r2SCAN meta-GGA run on underdense amorphous InGaZnO4 of density 5.53 g/cm³, Ga atom (bonded to 4 O; 2.90 Å from the defect) at an O vacancy (charge 0; the missing O was bonded to 2 Ga and 2 Zn; nearest metals Ga at 1.2 Å, Zn at 1.8 Å, Zn at 1.9 Å, Ga at 2.6 Å and Ga at 2.9 Å) (remark: not checked against measurements; a learned potential made the glass; with the core hole its sign may differ) finished: Ga 1s BE shift (initial state only) vs. mean Ga BE of the defect-free film = 0.38 eV, initial-state chemical shift of the Ga 1s XPS binding energy from the same atom's defect-free value = 0.07 eV
HSE06 hybrid DFT run on zinc-blende AlAs finished: onsite force constant Φii of the arsenic atom along any direction = 11.3 eV/Å²
harmonic transition-state theory on RPBE//rev-vdW-DF2 run on N loss from adsorbed MoNI to give MoI* and N* on β-Mo2N(001) with Mo/N termination (remark: the barrier may be far too high, as the path may not begin at the reactant's lowest pose) finished: log10(k1/s⁻¹), forward step, T = 200 °C = -3.4, log10(k1/s⁻¹), forward step, T = 300 °C = -0.6, log10(k1/s⁻¹), forward step, T = 400 °C = 1.4, log10 kb (s⁻¹ per site, unit coverages) at 300 °C = 6.4
r2SCAN + Boltzmann transport with a constant mean free path run on Rh6SrAs4 (P-6m2), r2SCAN structure (remark: this method missed its lab check; the bands' parts of the mean Hall coefficient nearly cancel, so unequal scattering could change even its sign) finished: 295 K Hall concentration (unsigned, from the mean Hall coefficient) = 6.68 ×10²² cm⁻³, Hall mobility per nm of mean free path at 295 K = 0.495 cm² V⁻¹ s⁻¹
B2GP-PLYP-D3(BJ)//ωB97X-D3(BJ) run on dissociative ionization of gas-phase CF2=CH by electron impact to give H⁺ + CF2C + 2e⁻, parent molecule: 2,2-difluorovinyl radical (remark: not checked against measurements) finished: thermochemical threshold at 0 K = 17.97 eV
HSE06 ΔSCF run on SiO2 on the Si3N4 substrate, Si atom (bonded to 4 N at 1.68 to 1.82 Å; 3.1 Å from the defect's centre; 6.9 Å into the amorphous Si3N4 from the interface) at an N vacancy (charge -1; 4.6 Å into the amorphous Si3N4 from the interface) in a stack (remark: atoms' shifts narrowly missed their lab check; one small model of the interface; the frozen core made Si's shifts 12% too large in test molecules) finished: silicon 2p binding energy minus its average over the interior of the amorphous Si3N4 lacking the defect = -0.05 eV
B2GP-PLYP-D3(BJ)//ωB97X-D3(BJ) run on gas-phase dissociative ionization e⁻ + Ti(NMe2) → Ti⁺ + NMe2 + 2 e⁻ (remark: not checked against measurements; a ground state's spin is unsure) finished: thermochemical threshold at 0 K = 9.56 eV
rev-vdW-DF2 run on the reaction SiH2CH3* → SiHCH3* + H* on Co/Si-terminated CoSi2(110) (remark: this method missed its lab check) finished: activation energy (Ea) relative to the adsorbed reactant state = 0.17 eV
ωB97M-V//ωB97X-D3(BJ) run on the gas-phase dissociation FeCp(SiH3)(CO)⁺ (rearranged) → FeCp(CO)⁺ + SiH3 (remark: not checked against measurements; a ground state's spin is unsure) finished: 0 K dissociation energy = 2.13 eV
PBEsol (partly with r2SCAN force constants) + T-matrix and Boltzmann transport run on 3C-SiC (F-43m), substitutional indium impurity at the carbon site (In(C)), charge +2, 3 unpaired electrons, no free-carrier scattering (remark: the same calculation in r2SCAN missed its lab check on dopants that give free carriers; the defect's scattering is probably a little low; leaves out scattering by the defect's spin or reorientation; may not be converged in the phonon mesh; from a small supercell, whose images affect the defect strongly) finished: lattice heat conductivity for 1 × 10¹⁷ defects per cubic centimetre at 300 K = 481 W/m-K, kL (300 K, defect conc. 1e18 cm⁻³) = 465 W/m-K, κ_lat(300 K) at a defect concentration of 1×10¹⁹ cm⁻³ = 376 W/m-K, phononic thermal conductivity at 300 K with 1 × 10²⁰ defects per cubic centimeter = 168 W/m-K
ωB97M-V//ωB97X-D3(BJ) run on gas-phase dissociative electron attachment e⁻ + IrMe(CO) → IrMe⁻ + CO (remark: not checked against measurements) finished: thermochemical threshold at 0 K = 0.91 eV
r2SCAN meta-GGA run on near-interfacial V_O in an amorphous Al2O3/SiO2 bilayer, both layers amorphous, 4.5 Å into the amorphous SiO2 from interface 2, at a site bonded to 2 Si (remark: one site in one model; a metastable level in HSE06; the same calculation in HSE06 missed its lab check) finished: Fermi level above the amorphous Al2O3 VBM at which charge states +1 and 0 have equal formation energy = 2.21 eV
CCSD(T)//ωB97X-D3(BJ) run on gas-phase dissociative electron attachment e⁻ + AlH2(NMe3) → AlH(NMe3)⁻ (as loosely held pieces) + H (remark: not checked against measurements) finished: thermochemical threshold at 0 K = 2.94 eV
RPBE run on NiSi (Pnma), MnP-type structure, axes b < a < c, in biaxial tension in (001), equal strains in the plane, free along its normal (remark: not well converged with the k-mesh, so an early peak may not be real) finished: mean in-plane true stress σ∥ (biaxial ε = 0.8%) = 2.15 GPa, mean in-plane true stress σ∥ (biaxial ε = 2%) = 5.07 GPa, mean in-plane true stress σ∥ (biaxial ε = 4%) = 8.66 GPa, mean in-plane true stress σ∥ (biaxial ε = 6%) = 10.9 GPa, mean in-plane true stress σ∥ (biaxial ε = 8%) = 12.2 GPa, mean in-plane true stress σ∥ (biaxial ε = 10%) = 13.6 GPa
ωB97M-V//PBE0-D3(BJ) run on gas-phase reaction Se(OiPr)2 → SeH(OiPr) + Me2CO (remark: not checked against measurements) finished: ΔH‡ (298 K), one step = 228.5 kJ mol⁻¹, single-step Gibbs free energy barrier at 298 K and 1 bar = 228 kJ mol⁻¹, single-step Gibbs free energy barrier at 500 K and 1 bar = 228 kJ mol⁻¹, single-step Gibbs free energy barrier at 700 K and 1 bar = 228 kJ mol⁻¹
harmonic transition-state theory on optB88-vdW//rev-vdW-DF2 run on reaction Zr(CH3NCH2)(N(CH3)2)* → Zr(N(CH3)2)* + CH3NCH2* on Si-terminated ZrSi2(021) (axes c < a < b) (remark: the same calculation in rev-vdW-DF2 missed its lab check on barriers; the saddle has no imaginary mode on a rigid slab) finished: log10(k1/s⁻¹), forward step, T = 200 °C = 1.6, log10(k1/s⁻¹), forward step, T = 300 °C = 3.6, log10(k1/s⁻¹), forward step, T = 400 °C = 5.0, log10 kb (s⁻¹ per site, unit coverages) at 300 °C = 4.4
ωB97M-V//ωB97X-D3(BJ) run on gaseous SO(OH), name: hydroxooxosulfur finished: S 3p component of the MO hosting the attached electron after geometry relaxation of the anion = 52 %, O 2p component of the MO hosting the attached electron after geometry relaxation of the anion = 43 %, contribution from outside the free atoms' occupied shells to the extra electron's orbital in the optimised anion = 5 %, r.m.s. radius of the attached electron's orbital in the geometry-optimised anion = 1.5 Å
LAK on r2SCAN geometries run on amorphous phase of In-Ga-Zn-O with 2:3:1 cation stoichiometry, O atom (bonded to 3 Ga; 2.18 Å from the defect) at interstitial H (charge -1; as a hydroxyl; nearest metals Ga at 2.3 Å, Ga at 2.4 Å, Ga at 2.5 Å, In at 2.5 Å and In at 2.8 Å) (remark: such values missed their lab check; a learned potential made the glass; it may ionize in a larger cell; metals trap two of the electrons, and in HSE06 such forms are almost never as stable as charge +1) finished: ¹⁷O quadrupolar coupling constant C_Q = 4.74 MHz
r2SCAN+rVV10 run on pristine rhodium (111) substrate, surface Rh atom (bonded to H and 9 Rh; level with the adsorbate-free surface's top heavy atom; one of 2 alike) beside reacted SiH2I2 (split into SiH (on Rh), H (on Rh) and 2 × I (on Rh)), coverage 1.01 per nm² (remark: other products may be lower) finished: Rh–H bond length = 1.87 Å, length of the shortest rhodium–rhodium bond = 2.65 Å, upper end of the Rh–Rh bond-length range = 2.71 Å
transition-state theory on r2SCAN+rVV10 run on clean (0001) surface of ruthenium, reaction RuO4 → RuO3* + O* at a full inhibitor layer of methanethiol (bound by MeSH → CH3S* + ½ H2; 6.3 per nm²), less one molecule per cell,, 1.57 nm² cell, gas at 10 Pa (remark: not checked against measurements; from a constrained structure, not a true saddle; the inhibitors move aside, over an unknown barrier; with estimated vibrations) finished: base-10 logarithm of the reverse rate coefficient in s⁻¹ at 250 °C = 1.9, log10 of the reactive sticking probability at 250 °C = 0.0
vdW-DF2 run on GaMe3 adsorbed on bare NiAl(110), coverage 1.08 per nm², reacted: split into GaC2H6 (on Ni) and CH3 (on Al and Ni), 1 Ga-C bond opened finished: shortest bond from adsorbate Ga to surface Ni = 2.45 Å
r2SCAN+rVV10//rev-vdW-DF2 run on CH3N(CH3)CH2CHN(CH3)CH3 transfer from adsorbed Ni(CH3N(CH3)CH2CHN(CH3)CH3)Cl2 to the Si-terminated NiSi2(111) surface to leave adsorbed NiCl2 (remark: this method puts whole depositions too far uphill) finished: ΔrE for separately adsorbed species = -1.07 eV
PBEsol + a Boltzmann size-effect model run on LuCd2 (P6/mmm), (10-10) top surface, current in that plane and perpendicular to [0001], single crystal with fully diffuse surfaces (remark: not checked against measurements; its bulk resistivity comes from a calculation that missed its lab check; the phonons aren't converged; the lattice has imaginary phonons at 295 K in one or more functionals) finished: electrical resistivity at T = 295 K for a square cross-section interconnect line with 5 nm width = 38.3 μΩ·cm, electrical resistivity at T = 295 K for a square cross-section interconnect line with 10 nm width = 28.1 μΩ·cm, electrical resistivity at T = 295 K for a square cross-section interconnect line with 20 nm width = 22.9 μΩ·cm
LC-ωPBE-D3(BJ)/SMD//B3LYP-D4 with no outer waters run on aqueous conversion of [Pb(NO3)(OH)(H2O)2] (roughly square pyramidal, singlet, ligand bound by 2 O) to [Pb(NO3)(OH)] (trigonal pyramidal, singlet, ligand bound by 2 O), balanced by liquid water; ligand, in any protonation state: nitrate (remark: not checked against measurements) finished: standard Gibbs energy change at 25 °C = -5.8 kJ mol⁻¹
PBE0-D3(BJ)//ωB97X-D3(BJ) run on gas-phase ion-pair formation e⁻ + Hf(EtCp)(NMe2)2 → Hf(NMe2)2⁺ + EtCp⁻ + e⁻ (remark: not checked against measurements) finished: thermochemical threshold at 0 K = 8.23 eV
r2SCAN+rVV10 run on Y-doped wurtzite Al0.75Sc0.25N with Y on 16.7% of cation sites, (0001) film at -1% biaxial strain, one quasi-random Al28Sc12Y8N48 cell, single domain (remark: not checked against measurements) finished: C11 = 268 GPa, C12 = 149 GPa, C13 = 130 GPa, C33 = 209 GPa, C44 = 82 GPa
PBE0-D3(BJ)//ωB97X-D3(BJ) run on dissociative electron capture by gaseous C2F5Br to give C2F5 + Br⁻, parent molecule: bromopentafluoroethane (remark: not checked against measurements) finished: thermochemical threshold at 0 K = -0.44 eV
r2SCAN meta-GGA run on an extra F atom in amorphous WSi2, in one cell, at the most stable site, with nearby atoms Si 1.64, Si 2.47, Si 2.76 Å away (remark: a most stable site has a host atom moved to another place, and a lower one may have been missed; a learned potential made the glass) finished: F vib. freq. (lowest of 3, fixed host) = 202 cm⁻¹, rigid-host ν_vib(F) for the middle of the three modes = 231 cm⁻¹, F vib. freq. (highest of 3, fixed host) = 598 cm⁻¹
r2SCAN+rVV10 run on W-substituted orthorhombic Pca2_1 HfO2 (W on 12.5% of cation sites) compensated by vacancies on 6.25% of cation sites, stress-free, one quasi-random Hf26W4O64 cell (remark: not checked against measurements) finished: ⟨ε∞⟩ = 4.83
r2SCAN+rVV10//PBE0-D3(BJ) run on gas-phase reaction W((CH3)3CN)2(N(CH3)2)2 → W((CH3)3CN)2(N(CH3)2) + N(CH3)2 (remark: not checked against measurements) finished: enthalpy of reaction at 298 K = 335.6 kJ mol⁻¹
HSE06 on r2SCAN geometries run on ZnO (space group P63mc) doped with 1.2×10²¹ cm⁻³ Sb (2.78% of the Zn sublattice), periodic array of neutral dopants, at the undoped r2SCAN lattice, site symmetry 3m, no spin-orbit coupling (remark: not checked against measurements; another form is close in energy, and other methods may prefer it; one dopant per cell can't show mixed charge states) finished: free-electron density normalized to the dopant density (n/N_dop) = 1
HSE06 hybrid DFT run on cubic Sc2O3 (Ia-3), vacancy of O next to a vacancy of Sc, in its lowest form at each charge (remark: not checked against measurements) finished: relaxation volume in charge state -3 with the Fermi level at the valence band maximum = 9.5 Å^3, charge-state -3 relaxation volume, Fermi level pinned to the conduction band edge = 5.5 Å^3, (dE_f/dε_∥)_min over orientations, (001) biaxial strain, tension positive, q = -3, EF = E_VBM = -128 meV/%, (dE_f/dε_∥)_max over orientations, (001) biaxial strain, tension positive, q = -3, EF = E_VBM = -112 meV/%, strain derivative of the defect formation energy for uniaxial stress along [110] (tensile strain positive), charge state -3, EF at the VBM, minimum over defect orientations = -82 meV/%, formation energy change per unit tensile strain under [110] uniaxial stress, highest value over orientations, q = -3, EF at the valence band maximum = -12 meV/%